Computed values

Task: estimate the AM05 result for Ag2 Cu1 Te4 V1 in P-42m, #111 (remark: doubtful: the cell and its end members may not have kept one structure).
Answer: alloy formation enthalpy from the P-43m parent compounds Cu3VTe4 and Ag3VTe4 -5.017 meV/atom